DFT results

formula  space group  method  mean vanadium vibration frequency ⟨ω⟩ at the r²SCAN+U level [cm-1]
VBO₄  P2/c  r2SCAN+U, harmonic  430